{"formula": "monoclinic Mo₂S₃Te", "sg": "No. 8", "xc": "r2SCAN0", "calculated band gap [eV]": 2.06}
{"formula": "InAl2N3", "sg": "Imm2", "case": "(010) surface, 14.6 Å film", "xc": "HSE06", "calculated band gap [eV]": 2.67}